Relaxed structures from a DFT study of Ta on Si's site at the Si core of the 30° Shockley partial in SiC (F-43m)

They can include metastable forms and reference structures, such as a clean host or a free molecule. Learned potentials proposed many of the starting structures, and made any amorphous part.

The defect in the perfect supercell (C288Si287Ta, charge -1), relaxed in r2SCAN:
576
Lattice="16.0065 -15.0911 0 16.0065 15.0911 0 0 0 12.3218" pbc="T T T"
C 16.007 -13.205 0
Si 17.785 -12.577 0
C 12.449 -10.688 0.001
C 17.783 -10.691 0
Si 14.227 -10.06 0
Si 19.56 -10.065 0
C 8.892 -8.174 0
C 14.226 -8.175 0
C 19.558 -8.177 -0.001
Si 21.332 -7.552 0.002
Si 10.67 -7.546 0
Si 16.003 -7.547 -0.001
C 10.671 -5.66 0
C 16.003 -5.661 -0.001
C 21.318 -5.661 0.008
Si 7.115 -5.031 0
Si 12.448 -5.032 -0.001
Si 17.779 -5.031 0
Si 23.08 -5.028 0.031
C 7.115 -3.145 0
C 12.449 -3.146 -0.001
C 17.783 -3.145 -0.001
C 23.116 -3.143 0.002
C 28.461 -3.143 0.001
Si 3.56 -2.516 0
Si 8.893 -2.517 0
Si 14.227 -2.517 -0.001
Si 19.558 -2.515 0
Si 24.88 -2.48 0.029
C 3.558 -0.63 0
C 8.893 -0.631 -0.001
C 14.228 -0.631 -0.001
C 19.562 -0.629 0
C 24.893 -0.608 0.009
C 30.238 -0.627 0.001
Si 0.004 0.001 0.001
Si 5.337 -0.003 0
Si 10.672 -0.004 -0.001
Si 16.006 -0.002 -0.001
Si 21.338 0.003 0.001
Si 26.68 0.01 0.005
C 5.335 1.884 0
C 10.672 1.882 -0.001
C 16.007 1.884 -0.001
C 21.341 1.887 0.001
C 26.677 1.891 0.002
Si 7.113 2.508 -0.001
Si 12.451 2.508 -0.001
Si 17.785 2.514 0
Si 23.118 2.52 0.002
Si 28.457 2.519 0.001
C 7.112 4.396 -0.001
C 12.452 4.395 0
C 17.786 4.4 0
C 23.119 4.404 0.001
Si 8.891 5.015 0.002
Si 14.231 5.025 0
Si 19.564 5.03 0
Si 24.898 5.032 0.001
C 8.89 6.907 0.003
C 14.231 6.914 0.001
C 19.565 6.916 0.001
Si 10.68 7.497 0.019
Si 16.012 7.543 0.001
Si 21.343 7.546 0.001
C 16.012 9.431 0.002
C 21.344 9.432 0
Si 12.495 10.064 0.017
Si 17.792 10.06 0.001
C 17.788 11.946 0.001
Si 14.241 12.58 0.003
C 10.727 9.383 0.106
Si 15.118 -12.576 1.541
C 15.116 -10.691 1.54
C 20.452 -10.691 1.54
Si 11.559 -10.06 1.541
Si 16.894 -10.062 1.54
C 11.559 -8.175 1.54
C 16.892 -8.176 1.54
C 22.229 -8.176 1.539
Si 8.003 -7.545 1.541
Si 13.337 -7.546 1.54
Si 18.669 -7.547 1.541
C 8.004 -5.66 1.54
C 13.337 -5.661 1.54
C 18.664 -5.661 1.542
C 24.005 -5.662 1.546
Si 9.782 -5.032 1.54
Si 15.114 -5.032 1.54
Si 20.435 -5.029 1.548
C 4.448 -3.145 1.541
C 9.782 -3.146 1.54
C 15.116 -3.146 1.539
C 20.448 -3.143 1.542
C 25.787 -3.143 1.543
Si 6.227 -2.516 1.54
Si 11.56 -2.518 1.54
Si 16.893 -2.516 1.54
Si 22.221 -2.509 1.547
Si 27.57 -2.511 1.545
C 0.892 -0.629 1.541
C 6.226 -0.63 1.54
C 11.561 -0.631 1.54
C 16.895 -0.63 1.539
C 22.228 -0.626 1.542
C 27.566 -0.628 1.541
Si 2.67 -0.001 1.541
Si 8.004 -0.004 1.54
Si 13.339 -0.004 1.539
Si 18.672 0 1.54
Si 24.003 0.013 1.549
Si 29.348 0.001 1.542
C 2.668 1.886 1.54
C 8.004 1.883 1.54
C 13.34 1.882 1.54
C 18.674 1.886 1.54
C 24.007 1.894 1.543
C 29.345 1.886 1.541
Si 4.446 2.513 1.54
Si 9.783 2.508 1.54
Si 15.118 2.512 1.54
Si 20.451 2.516 1.541
Si 25.787 2.52 1.543
C 9.784 4.396 1.541
C 15.119 4.399 1.54
C 20.453 4.402 1.54
C 25.787 4.403 1.541
Si 6.223 5.026 1.54
Si 11.567 5.012 1.546
Si 16.898 5.028 1.54
Si 22.231 5.032 1.541
C 16.898 6.915 1.541
C 22.232 6.917 1.541
Si 7.999 7.538 1.545
Si 13.349 7.537 1.544
Si 18.677 7.545 1.541
C 18.678 9.431 1.541
Si 15.135 10.06 1.546
Si 20.456 10.06 1.541
C 15.122 11.946 1.542
Si 16.902 12.576 1.542
Si 25.779 -5.028 1.585
C 11.572 6.896 1.552
C 13.358 9.428 1.552
C 16.006 -13.206 3.081
Si 17.785 -12.577 3.08
C 12.448 -10.69 3.081
C 17.784 -10.691 3.08
Si 14.227 -10.062 3.081
Si 19.562 -10.062 3.08
C 8.892 -8.174 3.081
C 14.226 -8.176 3.08
C 19.561 -8.175 3.08
Si 10.67 -7.546 3.081
Si 16.003 -7.547 3.08
Si 21.338 -7.547 3.08
C 10.67 -5.66 3.08
C 16.002 -5.661 3.08
C 21.336 -5.66 3.081
Si 7.116 -5.031 3.081
Si 12.448 -5.032 3.08
Si 17.777 -5.031 3.081
Si 23.111 -5.029 3.088
C 7.115 -3.145 3.08
C 12.449 -3.146 3.08
C 17.781 -3.145 3.08
C 23.117 -3.143 3.081
C 28.458 -3.145 3.081
Si 3.561 -2.515 3.081
Si 8.893 -2.517 3.08
Si 14.227 -2.518 3.079
Si 19.557 -2.513 3.082
Si 24.893 -2.509 3.087
C 3.559 -0.629 3.081
C 8.893 -0.631 3.08
C 14.228 -0.632 3.079
C 19.56 -0.628 3.081
C 24.896 -0.625 3.082
C 30.235 -0.63 3.081
Si 0.002 0 3.081
Si 5.337 -0.001 3.08
Si 10.672 -0.004 3.08
Si 16.006 -0.002 3.08
Si 21.337 0.003 3.082
Si 26.676 0.003 3.083
C 5.336 1.885 3.08
C 10.672 1.882 3.08
C 16.007 1.884 3.08
C 21.34 1.888 3.081
C 26.676 1.887 3.081
Si 7.114 2.512 3.08
Si 12.452 2.507 3.081
Si 17.785 2.514 3.08
Si 23.117 2.521 3.083
Si 28.456 2.516 3.081
C 7.115 4.4 3.079
C 12.454 4.392 3.084
C 17.786 4.4 3.08
C 23.119 4.404 3.082
Si 8.893 5.025 3.081
Si 14.232 5.024 3.081
Si 19.564 5.03 3.081
Si 24.898 5.032 3.081
C 8.894 6.915 3.081
C 14.234 6.912 3.083
C 19.565 6.916 3.081
Si 10.674 7.538 3.085
Si 16.013 7.543 3.082
Si 21.343 7.546 3.081
C 10.676 9.429 3.096
C 16.015 9.43 3.084
C 21.344 9.432 3.081
Si 12.457 10.061 3.087
Si 17.793 10.06 3.082
C 17.789 11.946 3.082
Si 14.232 12.576 3.082
Si 15.117 -12.577 4.621
C 15.116 -10.691 4.621
C 20.453 -10.691 4.62
Si 11.559 -10.061 4.621
Si 16.894 -10.062 4.62
C 11.559 -8.175 4.621
C 16.893 -8.176 4.62
C 22.23 -8.175 4.62
Si 8.003 -7.545 4.621
Si 13.337 -7.547 4.62
Si 18.67 -7.547 4.62
C 8.004 -5.66 4.621
C 13.336 -5.661 4.62
C 18.669 -5.66 4.62
C 24.008 -5.66 4.621
Si 9.782 -5.032 4.62
Si 15.113 -5.032 4.62
Si 20.445 -5.03 4.62
Si 25.785 -5.029 4.62
C 4.449 -3.145 4.621
C 9.782 -3.146 4.62
C 15.115 -3.146 4.62
C 20.449 -3.144 4.62
C 25.787 -3.143 4.62
Si 6.227 -2.516 4.62
Si 11.56 -2.518 4.62
Si 16.892 -2.516 4.62
Si 22.224 -2.512 4.62
Si 27.567 -2.514 4.621
C 0.89 -0.63 4.621
C 6.226 -0.63 4.62
C 11.561 -0.632 4.62
C 16.894 -0.63 4.62
C 22.228 -0.627 4.621
C 27.566 -0.629 4.622
Si 2.67 -0.001 4.621
Si 8.004 -0.002 4.62
Si 13.34 -0.005 4.62
Si 18.671 0.001 4.62
Si 24.005 0.006 4.621
Si 29.346 0 4.622
C 2.668 1.886 4.62
C 8.004 1.885 4.62
C 13.341 1.88 4.62
C 18.673 1.886 4.621
C 24.008 1.889 4.621
C 29.345 1.886 4.621
Si 4.447 2.514 4.62
Si 9.783 2.51 4.62
Si 15.119 2.511 4.62
Si 20.451 2.517 4.621
Si 25.787 2.517 4.621
C 9.784 4.399 4.62
C 15.12 4.398 4.62
C 20.452 4.402 4.621
C 25.787 4.402 4.621
Si 6.224 5.028 4.62
Si 11.563 5.022 4.62
Si 16.899 5.028 4.621
Si 22.23 5.033 4.621
C 11.565 6.911 4.62
C 16.9 6.914 4.621
C 22.231 6.918 4.621
Si 8.001 7.543 4.62
Si 13.345 7.541 4.621
Si 18.678 7.544 4.621
C 13.345 9.428 4.621
C 18.68 9.431 4.621
Si 15.126 10.059 4.621
Si 20.458 10.061 4.621
C 15.12 11.945 4.621
Si 16.9 12.576 4.621
C 10.674 9.427 6.145
C 16.007 -13.206 6.161
Si 17.785 -12.577 6.161
C 12.448 -10.69 6.161
C 17.784 -10.691 6.16
Si 14.227 -10.062 6.161
Si 19.562 -10.063 6.16
C 8.892 -8.174 6.161
C 14.226 -8.176 6.16
C 19.561 -8.175 6.16
Si 10.67 -7.546 6.161
Si 16.003 -7.547 6.16
Si 21.338 -7.547 6.159
C 10.67 -5.66 6.161
C 16.002 -5.661 6.159
C 21.337 -5.66 6.159
Si 7.116 -5.031 6.161
Si 12.448 -5.032 6.16
Si 17.778 -5.031 6.159
Si 23.111 -5.029 6.154
C 7.115 -3.145 6.161
C 12.449 -3.146 6.16
C 17.781 -3.145 6.16
C 23.117 -3.143 6.16
C 28.458 -3.146 6.161
Si 3.561 -2.516 6.161
Si 8.893 -2.517 6.16
Si 14.227 -2.518 6.16
Si 19.557 -2.514 6.159
Si 24.893 -2.508 6.154
C 3.559 -0.629 6.161
C 8.893 -0.631 6.16
C 14.228 -0.632 6.16
C 19.56 -0.628 6.16
C 24.896 -0.625 6.16
C 30.235 -0.63 6.162
Si 0.002 0 6.161
Si 5.337 -0.001 6.161
Si 10.672 -0.004 6.16
Si 16.005 -0.002 6.16
Si 21.337 0.003 6.16
Si 26.676 0.003 6.161
C 5.336 1.885 6.16
C 10.672 1.882 6.16
C 16.007 1.884 6.161
C 21.34 1.888 6.161
C 26.676 1.887 6.161
Si 7.114 2.512 6.16
Si 12.452 2.507 6.159
Si 17.785 2.514 6.161
Si 23.117 2.521 6.16
Si 28.455 2.516 6.161
C 7.114 4.4 6.16
C 12.454 4.393 6.157
C 17.786 4.4 6.161
C 23.119 4.405 6.161
Si 8.893 5.025 6.159
Si 14.232 5.024 6.16
Si 19.564 5.03 6.162
Si 24.898 5.032 6.161
C 8.894 6.915 6.16
C 14.233 6.912 6.159
C 19.565 6.916 6.162
Si 10.673 7.537 6.155
Si 16.013 7.543 6.16
Si 21.343 7.546 6.162
C 16.017 9.43 6.158
C 21.344 9.432 6.161
Si 12.457 10.06 6.156
Si 17.794 10.06 6.16
C 17.789 11.946 6.161
Si 14.232 12.576 6.161
Si 15.118 -12.576 7.701
C 15.116 -10.691 7.701
C 20.452 -10.691 7.7
Si 11.559 -10.06 7.701
Si 16.894 -10.062 7.7
C 11.559 -8.175 7.701
C 16.892 -8.176 7.7
C 22.23 -8.176 7.7
Si 8.003 -7.545 7.702
Si 13.337 -7.546 7.701
Si 18.669 -7.547 7.699
C 8.004 -5.66 7.701
C 13.337 -5.661 7.7
C 18.665 -5.661 7.698
C 24.007 -5.66 7.698
Si 9.782 -5.032 7.701
Si 15.114 -5.032 7.7
Si 20.436 -5.03 7.692
Si 25.781 -5.024 7.656
C 4.448 -3.145 7.701
C 9.782 -3.146 7.701
C 15.116 -3.146 7.7
C 20.447 -3.144 7.699
C 25.788 -3.14 7.696
Si 6.227 -2.516 7.701
Si 11.56 -2.518 7.7
Si 16.892 -2.516 7.7
Si 22.221 -2.509 7.694
Si 27.571 -2.51 7.696
C 0.891 -0.629 7.701
C 6.226 -0.63 7.701
C 11.561 -0.632 7.7
C 16.895 -0.63 7.701
C 22.228 -0.626 7.7
C 27.566 -0.628 7.702
Si 2.67 0 7.701
Si 8.004 -0.004 7.7
Si 13.339 -0.004 7.7
Si 18.672 0 7.701
Si 24.001 0.014 7.693
Si 29.348 0.002 7.701
C 2.668 1.885 7.701
C 8.004 1.883 7.7
C 13.34 1.882 7.7
C 18.674 1.886 7.701
C 24.007 1.895 7.699
C 29.345 1.886 7.702
Si 4.446 2.513 7.7
Si 9.783 2.508 7.699
Si 15.118 2.512 7.701
Si 20.451 2.516 7.701
Si 25.787 2.52 7.7
C 9.784 4.396 7.699
C 15.119 4.399 7.701
C 20.453 4.402 7.702
C 25.787 4.403 7.701
Si 6.223 5.026 7.699
Si 11.566 5.013 7.695
Si 16.898 5.028 7.701
Si 22.231 5.032 7.702
C 11.57 6.898 7.689
C 16.898 6.915 7.702
C 22.232 6.917 7.702
Si 7.999 7.539 7.696
Si 13.349 7.538 7.697
Si 18.677 7.545 7.702
C 13.361 9.427 7.689
C 18.678 9.431 7.702
Si 15.136 10.06 7.696
Si 20.456 10.06 7.702
C 15.123 11.946 7.7
Si 16.902 12.576 7.7
C 10.736 9.392 9.133
C 16.007 -13.205 9.241
Si 17.785 -12.577 9.241
C 12.449 -10.688 9.242
C 17.783 -10.691 9.241
Si 14.227 -10.061 9.241
Si 19.56 -10.064 9.24
C 8.892 -8.174 9.242
C 14.226 -8.175 9.241
C 19.558 -8.177 9.24
Si 21.332 -7.553 9.237
Si 10.67 -7.546 9.241
Si 16.004 -7.547 9.241
C 10.671 -5.66 9.241
C 16.003 -5.661 9.24
C 21.32 -5.662 9.233
Si 7.115 -5.031 9.242
Si 12.448 -5.032 9.241
Si 17.779 -5.031 9.239
Si 23.08 -5.026 9.213
C 7.115 -3.145 9.241
C 12.449 -3.146 9.241
C 17.783 -3.145 9.241
C 23.116 -3.142 9.239
C 28.463 -3.14 9.238
Si 3.561 -2.516 9.242
Si 8.893 -2.517 9.241
Si 14.227 -2.518 9.241
Si 19.558 -2.514 9.24
Si 24.881 -2.478 9.21
C 3.558 -0.63 9.241
C 8.893 -0.631 9.241
C 14.228 -0.632 9.241
C 19.562 -0.629 9.241
C 24.891 -0.607 9.233
C 30.238 -0.626 9.242
Si 0.005 0.002 9.242
Si 5.337 -0.003 9.241
Si 10.672 -0.004 9.241
Si 16.006 -0.002 9.241
Si 21.338 0.002 9.241
Si 26.679 0.01 9.239
C 5.335 1.884 9.241
C 10.672 1.882 9.24
C 16.007 1.884 9.241
C 21.341 1.887 9.242
C 26.677 1.891 9.242
Si 7.114 2.509 9.24
Si 12.451 2.508 9.241
Si 17.785 2.514 9.241
Si 23.118 2.52 9.241
Si 28.457 2.519 9.241
C 7.113 4.396 9.24
C 12.452 4.395 9.24
C 17.786 4.4 9.242
C 23.12 4.404 9.242
Si 8.892 5.016 9.239
Si 14.231 5.025 9.241
Si 19.564 5.03 9.242
Si 24.898 5.032 9.242
C 8.892 6.911 9.24
C 14.231 6.914 9.241
C 19.565 6.916 9.242
Si 10.682 7.499 9.224
Si 16.012 7.544 9.242
Si 21.343 7.546 9.242
C 16.013 9.431 9.241
C 21.344 9.431 9.242
Si 12.498 10.067 9.223
Si 17.792 10.06 9.242
C 17.788 11.946 9.242
Si 14.241 12.581 9.239
Si 15.12 -12.573 10.782
C 15.117 -10.688 10.782
C 20.447 -10.697 10.781
Si 11.56 -10.06 10.782
Si 16.895 -10.061 10.781
C 11.559 -8.175 10.782
C 16.893 -8.175 10.781
C 22.214 -8.193 10.779
Si 8.003 -7.545 10.782
Si 13.337 -7.546 10.781
Si 18.669 -7.548 10.78
C 8.004 -5.66 10.782
C 13.337 -5.66 10.781
C 18.668 -5.661 10.78
C 23.886 -5.708 10.788
Si 9.782 -5.032 10.781
Si 15.114 -5.032 10.781
Si 20.439 -5.029 10.782
Ta 25.789 -5.028 10.779
C 4.448 -3.145 10.782
C 9.782 -3.146 10.781
C 15.116 -3.146 10.781
C 20.45 -3.145 10.781
C 25.791 -3.01 10.776
Si 6.227 -2.517 10.781
Si 11.56 -2.518 10.781
Si 16.893 -2.516 10.781
Si 22.223 -2.511 10.781
Si 27.604 -2.479 10.78
C 0.891 -0.63 10.782
C 6.226 -0.631 10.781
C 11.561 -0.632 10.781
C 16.895 -0.63 10.781
C 22.23 -0.628 10.782
C 27.578 -0.607 10.784
Si 2.67 -0.002 10.781
Si 8.004 -0.004 10.781
Si 13.339 -0.004 10.781
Si 18.672 0 10.781
Si 24.003 0.011 10.782
Si 29.358 0.013 10.783
C 2.667 1.884 10.781
C 8.004 1.883 10.781
C 13.34 1.882 10.781
C 18.674 1.886 10.782
C 24.008 1.892 10.783
C 29.349 1.893 10.782
Si 4.444 2.509 10.781
Si 9.783 2.507 10.781
Si 15.118 2.512 10.781
Si 20.451 2.516 10.782
Si 25.787 2.52 10.782
C 9.782 4.396 10.781
C 15.119 4.399 10.781
C 20.453 4.402 10.782
C 25.787 4.403 10.782
Si 6.216 5.013 10.78
Si 11.564 5.015 10.781
Si 16.898 5.028 10.782
Si 22.231 5.032 10.782
C 11.563 6.91 10.782
C 16.898 6.915 10.782
C 22.231 6.917 10.782
Si 7.981 7.498 10.784
Si 13.347 7.539 10.782
Si 18.677 7.545 10.782
C 13.346 9.43 10.782
C 18.678 9.431 10.782
Si 15.132 10.061 10.782
Si 20.456 10.06 10.782
C 15.121 11.947 10.782
Si 16.902 12.576 10.782
